silver aluminum sulfide (P-4m2, tetragonal) by PBEsol → direction-averaged optical dielectric constant 6.138, orientationally averaged refractive index in the long-wavelength limit 2.477, signed birefringence (nε − nω) 0.134 [observed: AgAlS2 (chalcopyrite, I-42d): refractive index = 2.3]
Ba2ZnO2Br2 (C2/m, monoclinic) by r²SCAN+D4 → direction-averaged optical dielectric constant 3.518, orientationally averaged refractive index in the long-wavelength limit 1.876
CsRbCaCl4 (I4mm, tetragonal), (001) biaxial strain, ε∥ = +2.4%, ε⊥ = 0 by r2SCAN → direction-averaged optical dielectric constant 2.354, orientationally averaged refractive index in the long-wavelength limit 1.534, signed birefringence (nε − nω) 0.002
GaAl3P2Sb2 (P-4m2, tetragonal), under uniaxial strain of +1% in the [001] direction by PBEsol (remark: doubtful) → direction-averaged optical dielectric constant 11.40, orientationally averaged refractive index in the long-wavelength limit 3.376
ScSb2Se2S2Br (C2/m, monoclinic) by PBEsol → direction-averaged optical dielectric constant 11.01, orientationally averaged refractive index in the long-wavelength limit 3.317
Zn2AsI (I-42d, tetragonal) by r2SCAN → direction-averaged optical dielectric constant 6.972, orientationally averaged refractive index in the long-wavelength limit 2.640
Y4SeO3F4 (I4mm, tetragonal) by PBEsol → direction-averaged optical dielectric constant 4.777, orientationally averaged refractive index in the long-wavelength limit 2.186, signed birefringence (nε − nω) -0.179
BeNaAgSiSe4 (I-4, tetragonal) by r2SCAN → direction-averaged optical dielectric constant 5.894, orientationally averaged refractive index in the long-wavelength limit 2.428, signed birefringence (nε − nω) -0.126